Simulation summary

* IrFe4Ru4 (I4/mmm, no. 139): DFT (PBEsol) D(E) averaged from about 0.4 eV below to about 0.4 eV above EF 1.190 states/eV per atom, spin polarization near EF -16.35 %, largest atomic spin magnetic moment 1.469 μ_B, ΔE_mix vs. I4/mmm IrRu8 and I4/mmm IrFe8 30.80 meV/atom
* HfTaSn2S8 (C2/m, no. 12): HISS+SOC D(E) averaged from about 0.4 eV below to about 0.4 eV above EF 0.158 states/eV per atom
* Y3O (R-3c, no. 167), Cl substituting for O (ClO), sublattice concentration 1/8: r2SCAN meta-GGA D(E) averaged from about 0.4 eV below to about 0.4 eV above EF 1.010 states/eV per atom
* Sn2Pt3S3Se7 (P3m1, no. 156), neutral antisite S on the Se sublattice (SSe) (site 3 of 7), 45-site supercell: r²SCAN+rVV10 D(E) averaged from about 0.4 eV below to about 0.4 eV above EF 0.116 states/eV per atom
* PtSi2 (Pnnm, no. 58), Ir substituting for Pt (IrPt), sublattice concentration 1/8: r²SCAN+rVV10+SOC D(E) averaged from about 0.4 eV below to about 0.4 eV above EF 0.311 states/eV per atom
* V2NbMoTe8 (Pmm2, no. 25), Mn substituting for vanadium (Mn_V) (site 1 of 2), sublattice concentration 1/4: rVV10 (remark: doubtful: two programs disagree under rVV10) D(E) averaged from about 0.4 eV below to about 0.4 eV above EF 0.587 states/eV per atom, spin polarization near EF 15.78 %, net spin magnetization integrated over the cell 0.403 μ_B
* Sc8As4SbPSe2 (C2/m, no. 12): r2SCAN meta-GGA D(E) averaged from about 0.4 eV below to about 0.4 eV above EF 0.295 states/eV per atom, ΔE_mix vs. P2/m Sc4As2PSe and P2/m Sc4As2SbSe 10.29 meV/atom
* Sc5TiAs6 (C2/m, no. 12): DFT (PBEsol) D(E) averaged from about 0.4 eV below to about 0.4 eV above EF 0.296 states/eV per atom, shear modulus (VRH average) 59.99 GPa, VRH-averaged elastic modulus E 149.5 GPa, Poisson's ratio (Hill) 0.246, polycrystalline longitudinal sound velocity 5.850 km s⁻¹, transverse sound velocity vt of the polycrystalline aggregate 3.394 km s⁻¹